Computed values

formula  symmetry  method  result
Ni4PtGa3  Pmma  DFT-r2SCAN  ρλ along the worst axis 15.1 ×10⁻¹⁶ Ω m²
tetragonal HfNi$_{5}$Si  P4/mmm, tetragonal  DFT-r2SCAN  ρλ along the worst axis 31.3 ×10⁻¹⁶ Ω m²
orthorhombic RuTa$_{4}$W$_{3}$  Pmmm, orthorhombic  DFT-r2SCAN  ρλ along the worst axis 13.5 ×10⁻¹⁶ Ω m²
hexagonal InNSc$_{2}$  P6$_{3}$/mmc, hexagonal  DFT-r2SCAN  ρλ along the worst axis 53.7 ×10⁻¹⁶ Ω m²
La4BiTe3  R-3m  r2SCAN+rVV10  ρλ along the worst axis 25.5 ×10⁻¹⁶ Ω m²
orthorhombic ScTiZr$_{14}$  Amm2, orthorhombic  DFT-r2SCAN  ρλ along the worst axis 32.9 ×10⁻¹⁶ Ω m²; spin polarization P of the electric current -5 %
hexagonal InPtPu  P$\bar{6}$2m, hexagonal  DFT-r2SCAN  ρλ along the worst axis 40.3 ×10⁻¹⁶ Ω m²
tetragonal Au$_{2}$RuSc$_{3}$  P4/mmm, tetragonal  DFT-r2SCAN  ρλ along the worst axis 12.3 ×10⁻¹⁶ Ω m²
tetragonal B$_{4}$HoRh$_{4}$  P4$_{2}$/nmc, tetragonal  DFT-r2SCAN  ρλ along the worst axis 16.4 ×10⁻¹⁶ Ω m²
orthorhombic B$_{4}$OsTm  Pbam, orthorhombic  DFT-r2SCAN  ρλ along the worst axis 34.7 ×10⁻¹⁶ Ω m²
tetragonal Ga$_{2}$HfMo$_{2}$  P4/mbm, tetragonal  DFT-r2SCAN  ρλ along the worst axis 40.8 ×10⁻¹⁶ Ω m²
tetragonal Ge$_{4}$Ir$_{3}$MnSr$_{2}$  P$\bar{4}$m2, tetragonal  DFT-r2SCAN  ρλ along the worst axis 65.7 ×10⁻¹⁶ Ω m²
monoclinic NiSbSr  C2/m, monoclinic  r2SCAN+rVV10  ρλ along the worst axis 55.7 ×10⁻¹⁶ Ω m²
tetragonal La$_{2}$Rh$_{2}$Sb  P4/mbm, tetragonal  DFT-r2SCAN  ρλ along the worst axis 24.4 ×10⁻¹⁶ Ω m²
rhombohedral As$_{2}$EuO$_{8}$Sr$_{2}$  R$\bar{3}$m, rhombohedral  DFT-r2SCAN  ρλ along the worst axis 955 ×10⁻¹⁶ Ω m²; spin polarization P of the electric current 54 %
monoclinic Al$_{2}$Mg$_{7}$Zn$_{2}$  C2/m, monoclinic  DFT-r2SCAN  ρλ along the worst axis 15.0 ×10⁻¹⁶ Ω m²
orthorhombic AuTa$_{2}$Zn  Cmm2, orthorhombic  DFT-r2SCAN  ρλ along the worst axis 16.9 ×10⁻¹⁶ Ω m²
rhombohedral AgAu$_{2}$Ba$_{6}$Pd  R3, rhombohedral  DFT-r2SCAN  ρλ along the worst axis 51.9 ×10⁻¹⁶ Ω m²
tetragonal InSc$_{2}$Y  P4/mmm, tetragonal  DFT-r2SCAN  ρλ along the worst axis 29.4 ×10⁻¹⁶ Ω m²; spin polarization P of the electric current 28 %
Ba4AuIn2  I4/mmm  DFT-r2SCAN  ρλ along the worst axis 72.4 ×10⁻¹⁶ Ω m²; spin polarization P of the electric current -1 %
tetragonal PdRuTi$_{2}$  P4/mmm, tetragonal  DFT-r2SCAN  ρλ along the worst axis 8.78 ×10⁻¹⁶ Ω m²
tetragonal B$_{2}$Mn$_{5}$Mo$_{2}$Si  P4/mbm, tetragonal  DFT-r2SCAN  ρλ along the worst axis 21.9 ×10⁻¹⁶ Ω m²
tetragonal BCaNNi  P4/nmm, tetragonal  DFT-r2SCAN  ρλ along the worst axis 242 ×10⁻¹⁶ Ω m²
orthorhombic C$_{4}$Hf$_{3}$Ta  Cmmm, orthorhombic  DFT-r2SCAN  ρλ along the worst axis 14.7 ×10⁻¹⁶ Ω m²